rhombohedral strontium dithionate (SrS2O6) (space group No. 166), (11-20) surface plane | DFT-r2SCAN (remark: perhaps lowered by a distortion) | E_surf 0.14 J/m2
hexagonal ordered ZrAs0.25P0.75 (space group No. 187), spin-orbit: if heavy | phonons alone in r2SCAN, at 300 K | phonon-limited electrical resistivity at room temperature (r2SCAN, including any spin-orbit correction) 29.02 μΩ cm | electron λ_mfp (300 K, r2SCAN, any SOC correction applied) 10.3 nm
rhombohedral TiNb3O6 (space group No. 148), temperature: 300, grain: 50 | DFT-r2SCAN | r2SCAN Boltzmann-transport lattice thermal conductivity κl along the best-conducting direction at room temperature 13.04 W m⁻¹ K⁻¹ | average LTC at room temperature excluding isotope scattering, from r2SCAN Boltzmann transport calculations 11.72 W m⁻¹ K⁻¹ | Γ_4ph/Γ_total of heat-carrying phonons at room temperature (r2SCAN, BTE) 2.7 % | Λ50 at room temperature (phonon BTE, r2SCAN) 106.1 nm | r2SCAN-BTE κl ∥ a at room temperature 11.04 W m⁻¹ K⁻¹ | lattice thermal conductivity along the b axis at room temperature (BTE, r2SCAN) 11.04 W m⁻¹ K⁻¹
orthorhombic Be7SiN6 (space group No. 25) | DFT-r2SCAN | shear elastic modulus 193 GPa | modulus of elasticity in tension 449 GPa
orthorhombic terbium manganite (TbMnO3) (space group No. 62), temperature: 300 | Boltzmann equation in PET-OMat, on a structure that the potential relaxed and DFT didn't | fractional contribution of the wave-like channel to κph at room temperature from the BTE using a machine-learning potential (MLP) 9.32 % | 4ph share of the total scattering rate of heat-carrying phonons at room temperature (phonon BTE with an ML potential) 8.0 % | phonon mean-free-path at a normalised accumulated thermal conductivity of 0.5 at room temperature (Peierls–Boltzmann equation, ML interatomic potential) 28.3 nm | lattice thermal conductivity along the a axis at room temperature from the Boltzmann transport equation with a machine learning interatomic potential 4.83 W m⁻¹ K⁻¹ | κL along b at room temperature (BTE, MLIP) 4.12 W m⁻¹ K⁻¹ | MLIP-based BTE lattice thermal conductivity along c at room temperature 5.04 W m⁻¹ K⁻¹
tetragonal indium monoxide (InO) (space group No. 139), gap: HSE06, wavelength: 248, period: 100, width: 30, height: 150 | r2SCAN with the gap of HSE06, with independent particles | film RI at 248 nm 2.45 | 248 nm k value of the film 1.34
orthorhombic CaHgTi2O6 (space group No. 63) | r2SCANh | enthalpy of formation -2.80 eV atom⁻¹
cubic hafnium monosilicide (HfSi) (space group No. 216) | G0W0@r2SCAN | calculated Eg (G0W0, target gap for shifting the spectrum) 0.51 eV | calculated G₀W₀ quasiparticle band gap 0.51 eV
orthorhombic SrMgZn2O4 (space group No. 31) | DFT-r2SCAN | shear elastic modulus 31 GPa | modulus of elasticity in tension 85 GPa
orthorhombic KCaTa2O6 (space group No. 31) | DFT-r2SCAN | lowest principal plasma energy 3.64 eV | ratio of the second-largest to the largest principal plasma energy 0.98 | α_sol (flat surface) 53 % | daylight transmittance at a film thickness of 10 nm 97 % | Q_LSP (−ε′/ε″) at 633 nm 0.00 | reflectance at 633 nm 4 %
orthorhombic ordered Rb0.5Na0.5N3 (space group No. 62) | r2SCAN+rVV10 | total magnetic moment per atom 0.00 Bohr magnetons per atom
DyCuO3 (space group Pnma), gap: HSE06, wavelength: 589, thickness: 30 | r2SCAN+U+rVV10 with independent particles and HSE06's gap, at long wavelengths | zero-frequency IPA refractive index n(0) 2.81 | independent-particle birefringence Δn in the long-wavelength limit 0.134
tetragonal Sr2GaNbO6 (space group No. 87), gap: HSE06, wavelength: 193, period: 100, width: 30, height: 150 | an index that was given by hand (remark: a lower bound, with an index that was given by hand) | 193 nm extinction ratio as a wire-grid polarizer 64.4 dB
PbSn3O8 (space group R-3) | r2SCAN+rVV10 | volume per atom 11.4 A^3/atom
orthorhombic Ca2Cu9Au (space group No. 47) | DFT-r2SCAN | volume per atom 15.2 A^3/atom
monoclinic CsTlTi4V6O24 (space group No. 4) | r2SCAN+U | enthalpy of formation -2.63 eV atom⁻¹
cubic BeCo2O4 (space group No. 227) | r2SCAN+U | density ρ 5.60 g/cm³ | ΔE vs. competing phases 14 meV per atom
K2Na2InAl3Bi4Sb12 (space group Pm) | r2SCAN+rVV10 | B0 25 GPa
Fe2Se3S (space group Pm) | r2SCAN+rVV10 | shear elastic modulus 110 GPa | modulus of elasticity in tension 260 GPa
tetragonal ScAlTeO6 (space group No. 102), temperature: 300 | DFT-HSE06 | HSE06 lattice thermal conductivity κ_lat in the c direction at room temperature from the phonon Boltzmann equation 17.68 W m⁻¹ K⁻¹
monoclinic La2NiHfO6 (space group No. 14) | r2SCAN+U | largest site-resolved magnetic moment 1.71 μ_B | net magnetization 0.00 T | min(E_non-FM) − EFM -3 meV per magnetic atom
triclinic Mg2Zn5Al2(Br2Cl)2(OH)14F4 (space group No. 2) | r2SCAN+rVV10 | total magnetic moment per atom 0.00 Bohr magnetons per atom
triclinic HoCu3CrTi3O12 (space group No. 1) | r2SCAN+U | shear elastic modulus 63 GPa | modulus of elasticity in tension 167 GPa
orthorhombic Cs4Mg3F10 (space group No. 64) | DFT-r2SCAN | total magnetic moment per atom 0.00 Bohr magnetons per atom